An As-for-O substitution in NiAs-type baria (1 in 24) was studied in HSE06, where its computed max. energy gap near EF equals 1.341 eV, its computed HOMO-LUMO energy gap ΔEHL equals 1.341 eV and its M_tot per cell equals 1 μ_B. When undoped BaO (rocksalt, Fm-3m) is measured, the band gap is 4.0 eV.

Within HSE12s, a Ta-for-Mo substitution (8-fold site) in Mo4Nb3W in P4/mmm (6.25% Ta) is found to have a D(E) averaged from about 0.4 eV below to about 0.4 eV above EF of 0.513 states/eV per atom.

Cd4S3Se2Zn in Cm was studied in r2SCAN, where its electron effective mass m* equals 0.13 m₀.

Cu4Si2Ti3(10-10) surface in P-62m (5.2 Å film) was studied in vdW-DF3-opt2, where its WF equals 3.98 eV.

An As-for-Se substitution (next to 5 Ba and 1 Ca) in ordered Ba0.75Ca0.25Se in Cmmm (1 in 16) was studied in r2SCAN (remark: doubtful: two programs disagree under PBEsol), where its maximum spin magnetic moment on a single atom equals 0.617 μ_B.

Within HISS, magnesium pyrovanadate(110) surface in C2/m (10.1 Å film) is found to have an ionization potential (IP) of 9.36 eV.

A Cd-for-Cr substitution in CrH6Na3 in R-3 (1 in 7) was studied in DD-RSH-CAM, where its computed max. energy gap near EF equals 3.162 eV, its M_tot per cell equals 17 μ_B and its maximum spin magnetic moment on a single atom equals 3.151 μ_B.

Within HSE06, Al2In2NP3(11-20) surface in P3m1 (9.6 Å film) is found to have a CBM depth below vacuum of 4.11 eV.

Within AM05, the (001) surface of CsGaBr4 in Pnma (10.0 Å film) is found to have an ionization potential (IP) of 6.84 eV.

BaCoSi2(100) surface in Pmmn (3.9 Å film) was studied in vdW-DF3-opt1, where its WF equals 2.70 eV.

Within r2SCAN, a neutral P monovacancy (site 1 of 3) in ordered AlP0.5As0.5 in C2 (36-atom cell, from the pure elements) is found to have a formation enthalpy of 4.67 eV.

Cu2Se3Si(100) surface in Cmc2_1 (17.2 Å film) was studied in HSE06, where its computed Eg equals 2.04 eV.

AlCuMg2(110) surface in P4mm (4.2 Å film) was studied in MACE-MPA-0 (machine-learned potential), where its γ_surf equals 0.80 J m-2.

Within PBEsol, TaPd9Ga2 in I4/mmm is found to have a ΔHf of -0.52 eV per atom.

Al6CoSi2 in P-62m was studied in vdW-DF-C09, where its D(E) averaged from about 0.4 eV below to about 0.4 eV above EF equals 0.245 states/eV per atom.

AuCu2Zn in Pmm2 was studied in HSE06, where its computed Eg equals 0.00 eV.